First-principles data

Formula  Symmetry  Theory  Valence-band effective DOS at 300 K [per cm³]  Energy offset ΔE to the next same-spin valence band [eV]  Energy offset to the valence-band maximum of the other spin channel [eV]
Mo4O4(PO4)5  Cc  r2SCAN+U  6.7e+20  0.00  1.22
Ge₂MoO₆  C2/c  r2SCAN+U  3.1e+20  0.12  1.65